Calculated properties

O⁺ elimination from TaO2F⁺ in vacuum to yield TaOF by ωB97M-V//ωB97X-D3(BJ) (remark: not checked against measurements; spin-contaminated) -> dissociation energy at 0 K 9.90 eV
the gas-phase dissociation LaCl2I⁺ → LaCl2⁺ + I by ωB97M-V//ωB97X-D3(BJ) (remark: not checked against measurements; includes a large, rough spin-orbit shift) -> dissociation energy at 0 K 0.64 eV
loss of F⁻ from gaseous C2F5Br⁻ to give CF2BrCF2, parent molecule: bromopentafluoroethane by ωB97M-V//ωB97X-D3(BJ) (remark: not checked against measurements) -> dissociation energy at 0 K 2.96 eV
gas-phase dissociation nPr⁻ → C2H4 + CH3⁻, parent molecule: propyl radical by ωB97M-V//ωB97X-D3(BJ) (remark: not checked against measurements; the ion is at best metastable) -> dissociation energy at 0 K 0.89 eV